{"formula": "amorphous InGaZnO4", "case": "O atom (bonded to 1 In, 1 Ga and 2 Zn; 2.71 Å from the defect) at interstitial H (charge -1; as H on metal; nearest metals In at 1.7 Å, Ga at 2.4 Å, In at 2.6 Å, In at 3.1 Å and In at 3.2 Å)", "xc": "LAK on r²SCAN geometries", "remark": "such values missed their lab check; a learned potential made the glass; usually not the lowest form at this charge", "C_Q(¹⁷O) [MHz]": 1.68}